* Co2CuNi (C2/m): PET-OMat-S (machine-learned potential) excess enthalpy over a mechanical mixture of R-3m Ni3Cu and R-3m Co3Cu 22.26 meV per atom